1. Ba₂BiTaO₆ (R-3, rhombohedral), 9 GPa: DFT (PBEsol) volume per atom 15 Å³/atom
2. Li2Ba2BiSb (Imma), -1% biaxial strain in the (001) plane: DFT (PBEsol) volume per atom 30 Å³/atom
3. Si₃Ge₅O₁₆ (P1, triclinic), 1.5 GPa: DFT (PBEsol) m_e* 0.44 m₀
4. Ti2Al3Pt3 (R-3m): r2SCAN meta-GGA G_H 80.57 GPa, polycrystalline Young's modulus (Hill) 208.2 GPa, second-order elastic constant C11 304.2 GPa, second-order elastic constant C12 108.2 GPa, second-order elastic constant C13 100.8 GPa, second-order elastic constant C33 277.2 GPa
5. Ba₃SrO₄ (Amm2, orthorhombic): MS1 volume per atom 26 Å³/atom
6. Ca₂BiI (R-3m, rhombohedral): MACE-MPA-0 (machine-learned potential) bulk modulus 23 GPa
7. C6H5IN2 (P-1), at 4 GPa: rVV10 (remark: doubtful) hole effective mass m_h* harmonically averaged over directions 3.224 m₀
8. Y₅O (R-3m, rhombohedral): SevenNet-l3i5 (machine-learned potential) volume per atom 27 Å³/atom
9. Bi₃Se₂S₂ (C2/m, monoclinic): DFT (PBEsol) ΔH_f -0.3 eV/atom
10. Sb2O3 (P63mc), at 4 GPa: HSE06 hybrid DFT length of lattice vector a 7.355 angstrom, unit-cell edge length c 5.629 angstrom, volumetric mass density 7.343 g/cc, mean nearest-neighbor separation 2.068 angstrom, shortest bond length from Sb to its first coordination sphere 1.979 angstrom, longest Sb bond length in the first coordination shell 2.180 angstrom; vs experimental value: Sb2O3 (valentinite, Pccn) at ambient pressure: density = 5.76 g/cm³ (printed as specific gravity)
11. Y₂Pt₂In (P4/mbm, tetragonal), (001) in-plane biaxial strain of +1.5%: DFT (PBEsol) average in-plane stress (σ_xx + σ_yy)/2 (tensile > 0) 2.306 GPa
12. Ce₂ZnNiN (P4/mmm, tetragonal): HSE06 hybrid DFT density of electronic states g(E) within roughly 0.2 eV on either side of the Fermi level 0.964 states/eV per atom, G_H 48.08 GPa, polycrystalline Young's modulus (Hill) 125.8 GPa, second-order elastic constant C11 204.6 GPa, second-order elastic constant C12 55.64 GPa, second-order elastic constant C13 75.90 GPa
13. Ti₂RuNi₂Si₅ (I4mm, tetragonal), I4mm ordered phase, 69% dissimilar pairs: r2SCAN+rVV10 density of electronic states g(E) within roughly 0.4 eV on either side of the Fermi level 0.447 states/eV per atom, ΔE vs. P4/mmm order 9.121 meV/atom
14. WMo₆ (C2/m, monoclinic): EAM (force field) G_H 129.2 GPa, polycrystalline Young's modulus (Hill) 335.4 GPa, Poisson's ratio from the Hill-averaged bulk and shear moduli 0.298, longitudinal wave velocity of the polycrystalline aggregate 6.257 km s⁻¹, speed of sound (shear waves, polycrystal) 3.355 km s⁻¹, elastic Debye temperature θ_D 445.5 K
15. ScRu₂Co (P4/mmm, tetragonal): DFT (PBEsol) magnetic moment 0.1 Bohr magnetons per atom
16. La2YMn4Sn4 (Immm), at 4 GPa: DFT (PBEsol) (remark: not the ground state) magnetic moment 1.1 Bohr magnetons per atom
17. beta-ZrSi (Cmcm), -2% uniaxial strain along [001]: DFT (PBEsol) density of electronic states g(E) within roughly 0.2 eV on either side of the Fermi level 0.263 states/eV per atom, ⟨v_F⟩ 5.054 10⁵ m/s, total energy per atom referenced to zero strain 4.202 meV/atom, uniaxial stress (+ tensile, − compressive) -4.049 GPa
18. Mo₂WPd₃AlGe₂ (Pm, monoclinic): SevenNet-0 (machine-learned potential) ΔH_f -0.2 eV/atom
19. In6AlSb7 (R3m), -1.5% uniaxial strain along [1-100]: PBEsol+D3(BJ) theoretical bandgap 0.0 eV
20. Ta2W7 (P-3m1): HSE06 hybrid DFT theoretical bandgap 0.0 eV
21. Sr₂Fe₃O₅ (Cmmm, orthorhombic): r2SCAN meta-GGA density of electronic states g(E) within roughly 0.2 eV on either side of the Fermi level 0.205 states/eV per atom, spin polarization P close to the Fermi level -62.67 %, largest on-site spin moment 3.503 Bohr magnetons
22. wolframite InTaO4 (P2/c), -2% uniaxial strain along [100]: vdW-DF2 (remark: doubtful) hole effective mass m_h* harmonically averaged over directions 2.173 m₀
23. ZrTi4Se10 (P-3m1): OFR2 density of electronic states g(E) within roughly 0.4 eV on either side of the Fermi level 0.325 states/eV per atom
24. Ti4Ru5Al (P4/mmm), -1.2% uniaxial strain along [100]: DFT (PBEsol) density of electronic states g(E) within roughly 0.2 eV on either side of the Fermi level 0.252 states/eV per atom, total energy per atom referenced to zero strain 2.701 meV/atom, uniaxial stress (+ tensile, − compressive) -4.828 GPa
25. Ge₂Bi₂Te₅ (Cm, monoclinic): MACE-MPA-0 (machine-learned potential) volume per atom 34 Å³/atom
26. Ni₂RuAl₄ (R3m, rhombohedral): DFT (PBEsol) volume per atom 13 Å³/atom
27. Y₂ScIrGa₃Sn₂ (Amm2, orthorhombic): r2SCAN+D3(BJ) ΔH_f -0.8 eV/atom
28. Co₄Ni₃Pd (P2/m, monoclinic): r2SCAN meta-GGA (remark: doubtful: it includes the strain energy of another functional's geometry) ΔH_f 0.0 eV/atom
29. Ga₄AlN₂P₃ (R3m, rhombohedral), 10 GPa: DFT (PBEsol) R(589 nm) 27.50 %, refractive index n (λ = 589 nm) 3.200, extinction coefficient at 589 nm 0.127, refractive index n (λ = 193 nm) 1.643, extinction coefficient at 193 nm 2.908
30. K₄InBrCl₄ (Cm, monoclinic): B3PW91 theoretical minimum vertical band gap 4.540 eV
31. Li2BaNb2O7 (I4/mmm), on the lattice of Li2SrNb2O7: GW (G0W0 from r2SCAN) theoretical minimum vertical band gap 3.370 eV
32. antifluorite Mg2Ge (Fm-3m), -1% biaxial strain in the (111) plane: HSE06 hybrid DFT volume per atom 21 Å³/atom